Na2LiPSe4 in I-4, (100) surface, 7.1 Å film by HSE06 → calculated direct gap E_g,dir 2.955 eV